Calculated properties

Calculations on a Ti dopant on a Hf site complexed with an interstitial N atom in monoclinic hafnium(IV) oxide (overall spin moment 0 μB when the defect charge is +3, 1 μB when it is +2, metastable arrangement when it is +3) with HSE (remark: such values missed their lab check) yield an emission FWHM at 0 K for electron capture in charge state +3 of 0.61 eV.